DFT results

NiCl2 [C2/m, no. 12] | rVV10 (remark: not the ground state) | average nearest-neighbor distance at the 6-coordinate Ni site 2.420 Å
Cu2CdPbS4 [P4mm] | rev-vdW-DF2 | mean atomic volume 21 Å³ per atom
SrCaNi5Zn5 [Cmm2, no. 35], uniaxial strain ∥ [100]: +3% | DFT (PBEsol) | mean density of states in a window of roughly ±0.4 eV centred on E_F 0.602 states/eV per atom
MgSiN2 [P-6m2, no. 187] | PET-MAD-S 1.6 (machine-learned potential) | formation energy 0.4 eV atom⁻¹
Sc3C2Cl [P-3m1, no. 164] | DFT (PBEsol) | lowest zone-center optical phonon frequency (negative if imaginary) 111.8 cm^-1
Fe3GeS4O [P-6m2] | DFT (PBEsol) | net magnetic moment μ 1.2 Bohr magnetons per atom
WCr3O12 [Pmm2], on the lattice of WRe3O12 | DFT-LDA | calculated band-gap energy 0.0 eV
Ni3ZnTa2O9 [P3c1, no. 158] | PBE+U | mean atomic volume 11 Å³ per atom